DFT results

| crystal | case | functional | remark | C_Q(⁷¹Ga) [MHz] |
|---|---|---|---|---|
| amorphous-phase InGaZnO4 | Ga atom (bonded to 5 O; to 6 O without the defect; 2.25 Å from the defect) at an O vacancy holding one H (charge +1; as H on metal; the missing O was bonded to 2 In, 1 Ga and 1 Zn; nearest metals In at 2.0 Å, Zn at 2.1 Å, Ga at 2.2 Å, In at 2.8 Å and Zn at 3.2 Å) | LAK on r2SCAN geometries | such values missed their lab check; a learned potential made the glass | 19.6 |